{"compound": "Ti3Ta5C8", "space_group": "R3m", "system": "Si replacing C (Si_C) (site 8 of 8), with 4.17% silicon", "method": "r²SCAN", "a-axis length [angstrom]": 3.147, "c-axis length [angstrom]": 61.61, "average distance from the dopant site to its 6 nearest neighbors [angstrom]": 2.421, "relative change in mean atomic volume [%]": 2.183}
{"compound": "VFeCoGa", "space_group": "F-43m", "system": "neutral Ga vacancy, 32-atom cell", "method": "r²SCAN+rVV10", "remark": "doubtful", "average DOS within approximately ±0.4 eV of the Fermi level [states/eV per atom]": 0.555, "spin polarization near the Fermi level [%]": 11.28, "total spin magnetic moment of the cell [μB]": 10.86, "largest atomic spin magnetic moment [μB]": 2.336}